Simulation summary

* pristine p(2×2)-reconstructed Ge(100) with buckled dimers, surface Ge atom (bonded to 3 Ge, and to Hf of the adsorbate; 0.3 Å below the adsorbate-free surface's top heavy atom) beside the adsorbed product of the step HfCl4 → HfCl3* + Cl*, adsorbed at an areal density of 0.78/nm²: PBEsol ΔSCF on r2SCAN+rVV10 geometries (remark: its lab check passed, but had no case like this; a 3p hole stands in for the 3d one; the product may have lower forms) binding energy E<sub>b</sub> of the germanium 3d5/2 level with respect to the vacuum level of the surface without adsorbates (calibrated to one measured line) 33.54 eV, Ge 3d5/2 relative binding energy (substrate line set to zero) -0.29 eV